Computed values

ScAg, (110) film, about 7 Å thick by PBEsol → work function 3.6 eV
Mo3ReS8 (space group Pm, No. 6), two-dimensional crystal, layer count 2 by PBE (remark: doubtful) → work function 4.2 eV
(010) CrTaO4 surface (space group Cmmm, No. 65), film 9.8 angstroms in thickness by PBEsol → work function 5.3 eV
(010) VCo2NiSi2 surface (space group P21/m, No. 11), film 3.5 angstroms in thickness by PBE → work function 4.4 eV
(11-20) delta-WN surface, film 10.0 angstroms in thickness by r2SCAN → work function 4.5 eV [measured: WN (phase not stated): work function = 5 eV (capacitor top electrode material)]
GeBi2Se2Te2 (space group R3m, No. 160), two-dimensional crystal, layer count 2 by LDA (remark: doubtful) → work function 4.3 eV
WMoN2 (space group Imm2), (100) surface, 7.2 Å film by optB88-vdW → work function 4.8 eV
(10-10) HfZr2N3 surface (space group P-3m1, No. 164), film 8.3 angstroms in thickness by PBEsol → work function 3.8 eV